Computed values

According to drift-diffusion with HSE06 capture coefficients and PBE+U band edges corrected to HSE06, the Hg impurity in 400-nm-thick Ga21In15N36 with a doping concentration of 3 × 10¹⁶ cm⁻³ has a voltage under open-circuit conditions of 1.48 V.
According to drift-diffusion with HSE06 capture coefficients and PBE+U band edges corrected to HSE06, 400-nm-thick C-containing Ga19In17N36 with a background doping of 1 × 10¹⁷ cm⁻³ has a voltage under open-circuit conditions of 1.22 V and a PCE of 8.82 %.